Mg₄CuO₅ [I4/mmm], (110) facet, 8.4 Å film / HSE06 hybrid DFT / ionization potential 3.78 eV